{"formula": "gaseous Co(iPr-amd)2", "case": "iPr-amd: N,N'-diisopropylacetamidinato", "xc": "ωB97M-V//PBE0-D3(BJ)", "ground-state spin multiplicity": 4}
{"formula": "gaseous In(iPr)2⁻", "case": "anion of: diisopropylindium", "xc": "ωB97M-V//ωB97X-D3(BJ)", "ground-state spin multiplicity": 1}
{"formula": "gaseous NiCpH", "case": "name: (cyclopentadienyl)hydridonickel", "xc": "ωB97M-V//ωB97X-D3(BJ)", "ground-state spin multiplicity": 3}
{"formula": "gaseous VI2⁻", "case": "anion of: vanadium diiodide", "xc": "ωB97M-V//ωB97X-D3(BJ)", "ground-state spin multiplicity": 5}
{"formula": "gaseous Ru(CO)(PF3)", "case": "name: carbonyl(trifluorophosphine)ruthenium", "xc": "ωB97M-V//ωB97X-D3(BJ)", "remark": "a ground state's spin is unsure", "ground-state spin multiplicity": 1}
{"formula": "gaseous Ir(hfac)3", "case": "hfac: hexafluoroacetylacetonato", "xc": "ωB97M-V//PBE0-D3(BJ)", "ground-state spin multiplicity": 1}
{"formula": "gaseous IrMeF2", "case": "name: difluoro(methyl)iridium", "xc": "ωB97M-V//ωB97X-D3(BJ)", "ground-state spin multiplicity": 3}
{"formula": "gaseous CFClI⁻", "case": "anion of: chlorofluoroiodomethyl radical", "xc": "ωB97M-V//ωB97X-D3(BJ)", "ground-state spin multiplicity": 1}
{"formula": "gaseous TiO(OH)⁺", "case": "cation of: hydroxooxotitanium", "xc": "ωB97M-V//ωB97X-D3(BJ)", "ground-state spin multiplicity": 1}
{"formula": "gaseous InMe(NEtMe)⁺", "case": "cation of: (ethylmethylamido)(methyl)indium", "xc": "ωB97M-V//ωB97X-D3(BJ)", "ground-state spin multiplicity": 1}
{"formula": "gaseous BH(AsH3)⁻", "case": "rearranged, anion of: (arsine)hydridoboron", "xc": "ωB97M-V//ωB97X-D3(BJ)", "ground-state spin multiplicity": 2}
{"formula": "gaseous RhCl(OH)⁻", "case": "anion of: chloro(hydroxo)rhodium", "xc": "ωB97M-V//ωB97X-D3(BJ)", "ground-state spin multiplicity": 3}